Compound & Space group & System & Method & Remark & Result \\
\hline
MgZrSnO4 & C2/m & - & r2SCAN+rVV10 & - & V/N 14.2 Å³/atom \\
F12H2LiNaTi2 & P1 & - & r2SCAN & - & formation energy -3.09 eV per atom \\
Zr2Ti6CrMn6Fe9 & R-3m & (21-31) surface & r2SCAN & - & specific surface energy 2.45 J/m^2 \\
Co2GaPd5S2 & I4/mmm & - & r2SCAN & - & largest atomic magnetic moment 1.40 μ_B; magnetization 0.26 T; unsigned degree of spin polarisation at EF 21 %; magnetic energy difference ΔE = E_other − EFM (lowest-energy other order) 13 meV per magnetic atom \\
HfO6Sn2 & Cmmm & - & r2SCAN+rVV10 & - & net magnetic moment μ 0.00 μ_B/atom \\
GeHf2Ni9 & P4/mmm & - & PBEsol & - & net magnetic moment μ 0.00 μ_B/atom \\
Fe3GdSi2 & P6_3/mmc & - & r2SCAN & - & formation energy -0.48 eV per atom \\
InN6W2Y & C2 & nonmagnetic calculation & r2SCAN & - & V/N 14.2 Å³/atom \\
ScRhCu2 & P21/m & - & r2SCAN & - & formation energy -0.48 eV per atom \\
Co2GaS6Ta & P6_3/mmc & - & r2SCAN+rVV10 & the magnetic order is undecided & largest atomic magnetic moment 2.05 μ_B; magnetization 0.02 T; unsigned degree of spin polarisation at EF 13 %; magnetic energy difference ΔE = E_other − EFM (lowest-energy other order) -2 meV per magnetic atom \\
La4MgO12Ti3 & P-1 & - & r2SCAN+U & the magnetic order is undecided & net magnetic moment μ 0.10 μ_B/atom \\
In2SbSe5 & C2/m & - & r2SCAN+rVV10 & - & density 5.97 g/cc; energy relative to competing phases 11 meV per atom; cohesive energy 3.21 eV per atom \\
Pd7Te & Fm-3m & (1 1 0)-oriented surface & r2SCAN & - & specific surface energy 1.35 J/m^2 \\
HfN4Si2 & C2/c & - & r2SCAN & - & formation energy -1.35 eV per atom \\
Cu2O4Ta & Cc & - & r2SCAN & - & net magnetic moment μ 0.04 μ_B/atom \\
CsFeO2 & P2_1/c & - & a learned potential, on a structure that the potential relaxed and DFT didn't & - & MLIP-relaxed volume (no DFT relaxation) 19.39 Å³/atom; E_f (MLIP energy and geometry, not DFT-relaxed) -1.743 eV per atom; MLIP energy above competing phases (MLIP-relaxed structure, no DFT relaxation) 68 meV per atom \\